Computed values

Formula  Space group  Method  Result
YCo2Cu3  P6/mmm  DFT (PBEsol)  largest atomic magnetic moment 1.05 μB; net magnetization 0.27 T; unsigned degree of spin polarisation at E_F 64 %; min(E_non-FM) − E_FM 11 meV per magnetic atom
rhombohedral Co7Pd2S8  R3m  r2SCAN meta-GGA  largest atomic magnetic moment 1.11 μB; net magnetization 0.01 T; unsigned degree of spin polarisation at E_F 4 %